Formula & System & Theory & Remark & Theoretical mean energy of the second-lowest minority-spin Sn p level in the gap (above the valence band edge) [eV] & Theoretical bottom of the second-lowest minority-spin Sn p level in the gap (above the valence band edge) [eV] & Theoretical top of the second-lowest minority-spin Sn p level in the gap (above the valence band edge) [eV] & Filling of the second-lowest minority-spin Sn p level in the gap [%] & Share on Sn of the second-lowest minority-spin Sn p level in the gap [%] \\
\hline
GaN (P63mc) with Sn on 1.39% of the N sites (6.1×10²⁰ cm⁻³) & periodic array of neutral dopants, at the undoped r2SCAN lattice, no spin-orbit coupling & TASK on r²SCAN geometries & not checked against measurements & 1.76 & 1.69 & 1.82 & 50 & 36 \\